According to rev-vdW-DF2, OH adsorbed at Rh(111) with 2.5 nm⁻² of pre-adsorbed Me-amd (1.57 nm² cell, Me-amd: N,N'-dimethylacetamidinate) has a shortest adsorbate-to-substrate O–Rh bond distance of 2.15 Å and an intra-adsorbate O–H bond length of 0.98 Å.
According to r²SCAN, Mn impurity in cubic W in Pm-3n, no. 223 (remark: this method missed its lab check on differences between solutes) has a Q_vac (equilibrium, from the most stable site) of 6.69 eV.